We ran RPBE//r²SCAN+rVV10 on the etch step (*Si)2(*SiH)Si(OH) + HF(g) → (*Si)(*SiH)SiF(OH) + *SiH (HF breaking the Si-Si back bond) on (2×1)-reconstructed Si(100) with OH/H-capped dimers (one of each per dimer), every OH on the same side of the row (1.18 nm² surface cell) (remark: not checked against measurements) and found that its binding energy of the reactant on the surface before reaction (negative if bound) is -0.38 eV, its E(product) − E(separated reactants) is -0.30 eV and its energy of reaction at the most stable site found, referenced to the separated reactants is -0.37 eV.